First-principles data

When a substrate-free Hf0.5Zr0.5O2 film with a thickness of 6 cation layers, cut parallel to the (100) plane of the polar Pca21 crystal (polar axis c, Hf and Zr in alternate planes, 1×2 cell, bare, doped with 1 Si for Hf per 51 Å² cell, dopants in the second cation layer at the face with the lower vacuum level before doping) is calculated with r2SCAN+rVV10 (remark: not checked against measurements; the doped film is only metastable), the average ECN of Si is 4.0, the mean Si bond distance is 1.667 Å, the average Bader charge on the silicon atoms is 3.20 e and the average change in host bond vectors far from the dopant sites is 0.05 Å.
We ran r2SCAN+rVV10 on an M-phase (P21/c) ZrO2 (-111) film with 6 layers of metal ions and vacuum on both sides (bare, doped with 1 Si for Zr per 44 Å² cell, dopants in the outermost cation layer) (remark: not checked against measurements) and found that its average ECN of Si is 4.0, its mean Si bond distance is 1.641 Å, its average Bader charge on the silicon atoms is 3.20 e and its average change in host bond vectors far from the dopant sites is 0.01 Å.